{"formula": "LiFe₆Si₂Ge₂", "sg": "No. 160", "xc": "LAK", "remark": "doubtful: it includes the strain energy of another functional's geometry", "LiFe₆Ge₄–LiFe₆Si₄ mixing energy (R3̄m endmembers as reference) [meV per atom]": 12.44}